Calculated properties

DFT-PBEsol predicts that Cs5KAs2 in P-6m2, no. 187 has a volume of 44.5 Å³ per atom.
MACE-MPA-0 (machine-learned potential) gives TiCoPtAl in Pmma, no. 51 a volume of 13.9 Å³ per atom.